- Ti2N (P42/mnm), interstitial Br, most stable site, Br next to 8 Ti and 4 N: r2SCAN Bader charge of Br -0.92 e, Bader volume of Br 18.0 Å³
- gaseous GeMe3(dmp), name: (3-dimethylaminopropyl)trimethylgermane: binary-encounter-Bethe (BEB) theory on Hartree-Fock orbitals with an ωB97M-V threshold (remark: this method missed its lab check) peak total electron-impact ionization cross section 27.8 Å²
- In-Ga-O in the amorphous phase (In:Ga at. ratio 1:1), In atom (bonded to 5 O; 3.38 Å from the defect) at an O vacancy with one H 2.1 Å away (charge -1; as H on metal; the missing O was bonded to 2 In and 1 Ga; the metals nearest to the vacant site are Ga at 1.6 Å, In at 2.0 Å, In at 2.2 Å, In at 3.7 Å and Ga at 3.7 Å): r2SCAN (remark: not checked against measurements; a learned potential made the glass; it may ionize in a larger cell; metals trap two of the electrons, and in HSE06 such forms are almost never as stable as charge +1; without the cell's charged background, about 0.2 eV higher per unit of positive charge; with the core hole its sign may differ) initial-state In 1s binding-energy shift (relative to its element's mean in the defect-free film) -0.09 eV, initial-state In 1s binding-energy shift (relative to the same atom without the defect) 0.02 eV
- Ga-Zn-O in the amorphous phase (Ga:Zn at. ratio 2:1), O atom (bonded to 2 Ga and 1 Zn; 3.74 Å from the defect) at interstitial H (charge -1; as a hydroxyl; nearest metals Ga at 2.4 Å, Ga at 2.4 Å, Ga at 2.6 Å, Ga at 2.9 Å and Ga at 3.0 Å): LAK on r2SCAN geometries (remark: such values missed their lab check; a learned potential made the glass; metals trap two of the electrons; includes a lasting rearrangement of the glass) quadrupole coupling C_Q of ¹⁷O 5.32 MHz
- alpha-alumina, C_Al-Mg_Al, charge +2, spin 1, about C1 symmetry, nucleus: O with 4 Al at 1.86 to 2.03 Å, 2.5 Å from the atom with the most spin: HSE06 (remark: the sign means little, as η is near 1) quadrupole coupling eQVzz/h of ¹⁷O 0.93 MHz, field-gradient asymmetry η 0.91
- the reaction Cu(Me-amd)* → Cu(CH3NC(CH3)NCH2)* + H* on Al-terminated θ-CuAl2(001) precovered with 2.7 CH3CH(CH2)CH3 per nm², 1.46 nm² cell, Me-amd: N,N'-dimethylacetamidinate: rev-vdW-DF2 (remark: this method missed its lab check on clean surfaces' barriers; the surface itself rearranges; the layer rearranges into a higher form than its reference, and a lower one may exist; the search may have missed a lower arrangement of the layer) activation barrier from the adsorbed reactant 0.91 eV, energy of the transition state relative to the gas-phase reactant -3.50 eV, energy of the transition state less that on the clean surface, both relative to the gas 0.23 eV
- Sb at the coincidence interface of Mo(110) with bcc Ta(110), one solute atom per 0.63 nm², matched at 9:8 surface cells, rotated by 19.5°, Ta strained by 1.1% and 1.1%: RPBE (remark: the same calculation in r2SCAN missed its lab check; an idealized interface, with no sites tried inside the Ta; an atom of the conductor has entered the other material) Rice-Wang change in the work of separation per solute atom (negative if embrittling) (solute on the Ta fracture surface) -3.30 eV
- Ru(CO)5* dissociation into Ru(CO)4* and CO* on O-precovered Ru(0001) (10.1 O/nm²), 1.59 nm² cell: harmonic transition-state theory on rev-vdW-DF2 (remark: this method missed its lab check on clean surfaces' barriers; may be too fast, as any rise to the separated fragments isn't counted) log10 of the reaction probability per collision from the gas (300 °C, if the layer doesn't block it) 0.0
- GaN in the NaCl (B1) structure containing 12.5% calcium and 12.5% tin on the metal sites, stress-free, one quasi-random Ga36Ca6Sn6N48 cell: r2SCAN+rVV10 effective coordination number of N 4.4, mean bond length of N 2.080 Å
- wurtzite GaN (P63mc), Al on Ga's site next to interstitial F, charge 0, spin 1/2, about Cs symmetry, nucleus: N with 3 Ga at 1.88 to 1.94 Å and 1 F at 2.10 Å, with the most spin: HSE06 (remark: this charge is never the stable one) principal ¹⁴N hyperfine value (smallest in size) -6.55 MHz, principal ¹⁴N hyperfine value (middle in size) -6.72 MHz, principal ¹⁴N hyperfine value (largest in size) 111 MHz, core-polarization part of the isotropic ¹⁴N hyperfine coupling -40.2 MHz
- the gas-phase ion-pair formation e⁻ + MgCp(NHMe) → MgCp⁻ + NHMe⁺ (rearranged) + e⁻: CCSD(T)//ωB97X-D3(BJ) (remark: not checked against measurements) thermochemical threshold energy at 0 K 8.22 eV
- hydrogen-passivated Si(100)-2×1 surface with one hydrogen atom on each dimer atom, etch step (*Si)2(*SiH)SiH + H2O2(g) → (*Si)(*SiH)SiH(OH) + *Si(OH) (H2O2 breaking the Si-Si back bond; doped with P; P in place of a subsurface Si, two bonds from the site), 1.18 nm² cell: r2SCAN+rVV10 (remark: a state is metallic, and so sensitive to the k-mesh; for very heavy doping, and the dopant's effect is uncertain by about 0.1 eV) change in the cell's outward dipole (after the step, with any gaseous product gone, from the surface before the step) 0.16 e Å
- initially bare β-Si3N4(10-10), then modified (added HF: 0.8 per nm²), recoil ejection of H from the surface, kick along the outward normal to the H atom, which has 1 H-N bond to the surface and lies 1.33 Å below the highest atom, 1.32 nm² cell at 0 K: r2SCAN molecular dynamics (remark: not checked against measurements; from the kinematics of one elastic head-on hit from behind, so not a sputtering threshold) minimum He ion energy to give the threshold recoil 7.32 eV, minimum Ne ion energy to give the threshold recoil 26.0 eV, minimum Ar ion energy to give the threshold recoil 49.0 eV, minimum Kr ion energy to give the threshold recoil 100 eV, minimum Xe ion energy to give the threshold recoil 156 eV, minimum electron energy to give the threshold recoil 2.16 keV
- HZO (HfZrO4) (Pc), La_Hf-Vac_O, an ordered alloy, in its lowest form at each charge: HSE06 (remark: the supercell may bias an open shell's anisotropy; not checked against measurements) slope of the formation energy with tensile biaxial strain in the (001) plane (charge 0) -152 meV/%, slope of the formation energy with tensile strain under uniaxial stress along [100] (charge 0) -53 meV/%
- the gas-phase dissociative ionization e⁻ + NbCl5(PMe3) → NbCl4(PMe3) + Cl⁺ + 2 e⁻: PBE0-D3(BJ)//ωB97X-D3(BJ) (remark: not checked against measurements) thermochemical threshold energy at 0 K 15.93 eV
- rhodium aluminide (RhAl) (Pm-3m), Pt_Al defect: RPBE on r2SCAN geometries (remark: not checked against measurements) solution energy (against bulk Pt and bulk Al) 2.03 eV